Simulation summary

| compound | space group | case | theory | result |
|---|---|---|---|---|
| Sc₂In₄O₉ | P3̄c1, no. 165 | - | r2SCAN meta-GGA | mean atomic volume 12.4 Å3/atom |
| TiNb₃Al₂C₂ | P3m1, no. 156 | (101̄0) facet | the study of adsorption in HSE06 (starting from r²SCAN's structures) | HSE06 adsorption energy of O -2.399 eV |
| Au₂(SeO₃)₂(SeO₄) | Cmc2₁, no. 36 | - | derived from HSE06, and from the study of doping limits (r²SCAN+rVV10, against HSE06's band edges) | separation of the n-type and p-type Fermi-level pinning energies 3.09 eV |
| ScRhAl | Pnma | (112) surface | r2SCAN meta-GGA | work function φ 3.90 eV |
| wurtzite-stannite Cu₂MgSiS₄ | - | - | r2SCAN meta-GGA | r2SCAN high-frequency relative permittivity 6.05 |
| Cu₂MgGeSe₄ | I4̄2m, no. 121 | (001) facet | DD-RSH-CAM, as a correction to r²SCAN+rVV10 | IP (DD-RSH-CAM) 5.75 eV; E_vac − E_CBM (DD-RSH-CAM) 3.78 eV |
| Lu₂Zr₂O₇ pyrochlore | - | - | HSE06 hybrid DFT | mean atomic volume 12.8 Å3/atom |
| ordered CuIn₀.₅Al₀.₅S₂ | I4̄, no. 82 | - | r²SCAN+rVV10 | mean atomic volume 19.5 Å3/atom |